{"formula": "MoMnAs", "sg": "P-43m, cubic", "xc": "DFT (r2SCAN)", "volume [Å³/atom]": 15.3}
{"formula": "PbPtN", "sg": "P42/mmc, tetragonal", "xc": "r2SCAN-L", "volume [Å³/atom]": 19.5}
{"formula": "Nb6FeAl2", "sg": "P-62m, hexagonal", "xc": "hybrid DFT (HSE06)", "volume [Å³/atom]": 16.7}
{"formula": "MgHg4Se2Te3", "sg": "R3m", "xc": "DFT (PBEsol)", "volume [Å³/atom]": 32.1}
{"formula": "MoCu3", "sg": "Pmmn, orthorhombic", "xc": "SevenNet-0 (machine-learned potential)", "volume [Å³/atom]": 12.7}
{"formula": "Pb6CdSTe6", "sg": "R3m, rhombohedral", "xc": "PET-MAD-S 1.6 (machine-learned potential)", "volume [Å³/atom]": 32.8}
{"formula": "BeGePSb", "sg": "Cc, monoclinic", "xc": "DFT (PBEsol)", "volume [Å³/atom]": 20.7}
{"formula": "Ba2YFe3O8", "sg": "P4/mmm", "xc": "DFT (PBEsol)", "volume [Å³/atom]": 12.1}